(Gd, Ti)-codoped ZrO2 in the antipolar Pbca structure (6.25% and 3.12% cation substitution, respectively, with compensating vacancies at 1.56% of O sites), stress-free, one quasi-random Zr29Gd2TiO63 cell / DFT (r2SCAN) (remark: not checked against measurements) / smallest of the three pseudocubic lattice parameters: 5.077 Å / bpc (apc ≤ bpc ≤ cpc): 5.104 Å / longest edge of the pseudocubic cell: 5.282 Å